crystal & case & theory & remark & result \\
\hline
(100)-oriented NiO with a clean surface & etch step CF3I(g) → CF3 (near the surface, with no covalent bond to it) + I (on 2 Ni) (CF3I breaking its C-I bond), periodic surface cell, 1.38 nm² in area & rev-vdW-DF2//r²SCAN+rVV10 & not checked against measurements; no Hubbard U; other bonds change too & energy change for the same dissociation on going from isolated reactants to the most stable product identified (whose bonding need not match the equation) -1.78 eV \\
monolayer MoS2, with one top S in 16 missing & etch step CHF3(g) → CHF2 (on 1 S) + F (on 2 Mo) (CHF3 breaking its C-F bond), periodic surface cell, 1.40 nm² in area & RPBE//r²SCAN+rVV10 & not checked against measurements & energy change for the same dissociation on going from isolated reactants to the most stable product identified (whose bonding need not match the equation) 1.72 eV \\
amorphous Al2O3 with 7.2 F per nm² & etch step HCl(g) → Cl (on 1 Al) + H (on 1 O), with the surface's O-Al and O-Al parted (HCl splitting its H-Cl bond, starting over Al and O), 1.11 nm² cell & HSE06-D3(BJ)//r²SCAN+rVV10 & not checked against measurements; one patch of a glass that a learned potential made; other bonds change too; the surface is metastable, as it has a lower form & energy change for the same dissociation from isolated reactants to the lowest-energy product found, in any bonding arrangement -1.52 eV \\